Computed values

InGaZnO<sub>4</sub> in the amorphous phase, O atom (bonded to 1 In, 1 Ga and 2 Zn; 3.30 Å from the defect) at an O vacancy (charge +2; the missing O was bonded to 3 In and 1 Ga; nearest metals In at 2.2 Å, Ga at 2.4 Å, In at 2.4 Å, In at 2.6 Å and Ga at 3.4 Å) by LAK on r²SCAN geometries (remark: such values missed their lab check; a learned potential made the glass) → quadrupole coupling C_Q of ¹⁷O -3.19 MHz